Calculated properties

Calculations on hexagonal NaTaSe2 (P6_3/mmc, No. 194) with r2SCAN yield a crystallographic density Dx of 7.45 g/cc, an energy above the convex hull of competing phases of -10 meV atom⁻¹ and a cohesive energy (E_coh) of 4.62 eV/atom. Calculations on cubic LuThPt2 (Fm-3m, No. 225) with r2SCAN yield an average volume per atom of 22.1 Å³ per atom. With r2SCAN, we obtain for orthorhombic LiFeSi (Pmmn, No. 59) (no spin) an average volume per atom of 12.6 Å³ per atom. With r2SCAN+rVV10, we obtain for tetragonal Tl3Cd2AsI4 (P-4m2, No. 115) an average volume per atom of 35.7 Å³ per atom. Calculations on SmCd3 (P63/mmc) with r2SCAN yield a crystallographic density Dx of 8.30 g/cc, an energy above the convex hull of competing phases of 59 meV atom⁻¹ and a density of states at the Fermi level of 0.90 per eV per atom. With r2SCAN+rVV10, we obtain for KBaAu3Sb2 (R-3m) a magnetization M of 0.00 Bohr magnetons per atom. With r2SCAN, we obtain for tetragonal Nb4RhP (I422, No. 97) an average volume per atom of 16.4 Å³ per atom. With r2SCAN, we obtain for BiIrSe (P213) an ion-clamped dielectric constant (r²SCAN) of 21.05. Calculations on cubic Cs2SiI6 (Fm-3m, No. 225) with r2SCAN+rVV10 yield a magnetization M of 0.00 Bohr magnetons per atom. With the Bethe-Salpeter equation (on r2SCAN's bands, from HSE06's gap), we obtain for BiAlBr4 (P31) (gap: HSE06) an optical gap (first bright exciton, based on the HSE06 fundamental gap) of 1.77 eV. Calculations on rhombohedral RaZrF6 (R-3, No. 148) with r2SCAN+rVV10 yield a magnetization M of 0.00 Bohr magnetons per atom. With PBEsol+DMFT at 600 K with a fixed double counting, we obtain for Ti2Cr2AlC3 MAX phase (double counting: fixed, kelvin: 600) a smaller of the magnetic-ion shares of the valence and conduction band edge states in DMFT, taken as 0 when no gap exists or a wide band sets it of 0.0 %. Calculations on tetragonal Ba3MnSbF5 (P4/nmm, No. 129) with r2SCAN+U yield a crystallographic density Dx of 5.17 g/cc and an energy above the convex hull of competing phases of -61 meV atom⁻¹. Calculations on Fe3Ge4As3 (Im-3m) with r2SCAN yield a magnetization M of 0.00 Bohr magnetons per atom. With r2SCAN+U, we obtain for monoclinic Cs2Fe(SO4)F2 (P2_1, No. 4) a theoretical Eg^dir of 3.24 eV. With HSE06, we obtain for orthorhombic La2LuCl9 (Cmcm, No. 63) an enthalpy of formation of -2.52 eV/atom. Calculations on monoclinic LaVOSe2 (C2/m, No. 12) with r2SCAN yield a crystallographic density Dx of 6.23 g/cc, an energy above the convex hull of competing phases of 4 meV atom⁻¹, a cohesive energy (E_coh) of 5.52 eV/atom and a density of states at the Fermi level of 0.08 per eV per atom. With r2SCAN, we obtain for rhombohedral La2Co15Ni2 (R-3m, No. 166) an average volume per atom of 13.2 Å³ per atom. Calculations on rhombohedral CrRu3Si3Te (R3, No. 146) with HSE06 yield a theoretical band-gap energy of 0.00 eV. With r2SCANh, we obtain for orthorhombic Be2AsN3 (Cmc2_1, No. 36) a theoretical Eg^dir of 5.41 eV, a crystallographic density Dx of 4.38 g/cc and an energy above the convex hull of competing phases of -12 meV atom⁻¹. With r2SCAN, we obtain for AlVO3 (R-3) an enthalpy of formation of -2.95 eV/atom. Calculations on cubic Mn3RhC (Pm-3m, No. 221) (double counting: fixed, kelvin: 600) with PBEsol+DMFT at 600 K with a fixed double counting, paramagnetic yield an Eg (DMFT, paramagnetic) of 0.0 eV, a largest PM-state long-lived site magnetic moment along one axis calculated with DMFT of 3.0 μ_B and a largest instantaneous local magnetic moment along one axis from DMFT of 3.28 μ_B. Measurements on LiCl (Fm-3m) find an electronic permittivity of 2.75. With r2SCAN, we obtain for rock salt lithium chloride an ion-clamped dielectric constant (r²SCAN) of 2.84. With r2SCAN, we obtain for Mn3Sn2 (Pnma) a magnetization M of 2.12 Bohr magnetons per atom.